Computed values

WNbB₂ (space group Amm2, #38) by MACE-MPA-0 (machine-learned potential) => mean atomic volume 11 Å3/atom
IrLa₂Ba (space group R3̄m, #166), under biaxial strain of -0.5% in the (0001) plane by PET-OMat-S (machine-learned potential) => mean atomic volume 41 Å3/atom
Zn₂Mg₂Sr (space group I4/mmm, #139) by r2SCAN meta-GGA => mean atomic volume 24 Å3/atom
CoAgRu (space group Pmm2, #25) by PET-OMat-S (machine-learned potential) => mean atomic volume 14 Å3/atom
InRuHfSc (space group P4mm, #99) by PET-MAD-S 1.6 (machine-learned potential) (remark: doubtful: it relaxed to a cell whose proportions differ from the given one's by over 8%) => mean atomic volume 20 Å3/atom
ZnPd₂Mg (space group Fm3̄m, #225) by rMS-RPBEl => mean atomic volume 15 Å3/atom
MoCrV₂ (space group P4/mmm, #123) by PET-OMat-S (machine-learned potential) => mean atomic volume 13 Å3/atom
Ga₂Au₂Pd₃ (space group C2/m, #12) by HISS => mean atomic volume 16 Å3/atom
Al₈NAs₄Sb₃ (space group R3m, #160) by DFT (PBEsol) => mean atomic volume 24 Å3/atom
PbCdSTe (space group R3m), -1.5% biaxial strain in the (0001) plane by MACE-MPA-0 (machine-learned potential) => mean atomic volume 28 Å3/atom
C₁₄H₄Te₁₂ (space group P1̄, #2), at a pressure of 4.5 GPa by rVV10 => mean atomic volume 18 Å3/atom
RhNiV₂ (space group Cmcm, #63), ε_[100] = +2%, uniaxial by r2SCAN meta-GGA => mean atomic volume 13 Å3/atom
Fe7Pd9 (space group I4/mmm) by DFT (PBEsol) (remark: not the ground state) => mean atomic volume 13 Å3/atom
InGeSb (space group R3m, #160) by DFT (PBEsol) => mean atomic volume 25 Å3/atom
Ni₂Pd₅Si₂Ge₂ (space group P3m1, #156) by MACE-MPA-0 (machine-learned potential) => mean atomic volume 15 Å3/atom
NbTaN₂ (space group Imm2, #44) by DFT (PBEsol) => mean atomic volume 11 Å3/atom